{"formula": "TiTaSi4", "sg": "F222", "xc": "PBE", "mean density of states in a window of roughly ±0.2 eV centred on E_F [states/eV per atom]": 0.263}
{"formula": "molybdenum(110) surface", "case": "15.4 Å thick", "xc": "LDA", "mean density of states in a window of roughly ±0.2 eV centred on E_F [states/eV per atom]": 0.779}
{"formula": "Pt", "sg": "Fm-3m", "case": "(111) surface, 11.5 Å film", "xc": "PBE", "mean density of states in a window of roughly ±0.2 eV centred on E_F [states/eV per atom]": 2.070}
{"formula": "Sn₂CuAu(112̄0) surface", "sg": "P3̄m1", "case": "8.5 Å thick", "xc": "PBEsol", "mean density of states in a window of roughly ±0.2 eV centred on E_F [states/eV per atom]": 0.440}